Calculated properties

| Formula | Space group | Functional | Lowest zone-center optical phonon frequency (negative if imaginary) [cm-1] |
|---|---|---|---|
| V5Ru2 | C2/m | GGA-PBEsol | 149.6 |
| YNbSn | P4/nmm | MACE-MPA-0 (machine-learned potential) | 74.90 |
| SnSe5 | C2/m | rVV10 | 39.00 |
| YIr₄Ga₆ | No. 121 | GGA-PBEsol | 63.92 |
| HfTiCu₃ | No. 129 | GGA-PBEsol | 61.85 |
| TiTaPtAl₃ | No. 38 | GGA-PBEsol | 83.36 |
| Hf₅Ru₄In | No. 123 | PET-OMat-S (machine-learned potential) | 40.03 |
| ZrTeSe₄ | No. 12 | rVV10 | 28.84 |
| MgRuO₄ | No. 14 | SevenNet-l3i5 (machine-learned potential) | -83.42 |
| TaCo₈ | No. 139 | PET-OMat-S (machine-learned potential) | 118.9 |
| Zr₃TaC₂N₂ | No. 166 | GGA-PBEsol | 115.8 |
| Ni₅Ga₂Sb | No. 139 | GGA-PBEsol | 111.8 |
| NaRaIrH6 | F-43m | PET-MAD-S 1.6 (machine-learned potential) | 86.84 |
| Co₂Al₃ | No. 139 | GGA-PBEsol | 180.8 |
| Cs₄PtO₄ | No. 87 | SevenNet-l3i5 (machine-learned potential) | 46.54 |
| Sc₂TiNbGe₂ | No. 115 | PET-OMAD-S (machine-learned potential) | 118.9 |
| BaRu2O6 | Pbam | GGA-PBEsol | 53.65 |
| SbAsTe₃ | No. 12 | rVV10 | 37.15 |
| Ti₃Pd₄In₂ | No. 164 | GGA-PBEsol | 61.94 |
| ScMnSi | No. 129 | MACE-MPA-0 (machine-learned potential) | 143.9 |
| In₅AsSb₄ | No. 82 | GGA-PBEsol | 47.36 |
| Zr₆N₅ | No. 12 | GGA-PBEsol | 171.0 |
| Sc₂TiZn₆ | No. 191 | GGA-PBEsol | 98.81 |
| V₅Ge | No. 65 | MACE-MPA-0 (machine-learned potential) | 118.7 |
| TiPd7Cu4 | P-3m1 | MACE-MPA-0 (machine-learned potential) | 52.21 |
| Ru2GeSi | P21 | PET-MAD-S 1.6 (machine-learned potential) | 114.4 |
| In₄Se₃S | No. 10 | PET-OMAD-S+D3(BJ) (machine-learned potential) | 21.34 |
| HfSn₂S₃Se₃ | No. 146 | rVV10 | 53.84 |
| Hf3RhCu2 | P4/mmm | GGA-PBEsol | 59.32 |
| FeGa₂Al₆ | No. 189 | GGA-PBEsol | 93.65 |
| In₃Al₂P₃Sb₂ | No. 160 | PET-OMat-S+D3(BJ) (machine-learned potential) | 27.81 |
| AuNiSb | No. 216 | MACE-MPA-0 (machine-learned potential) | 93.29 |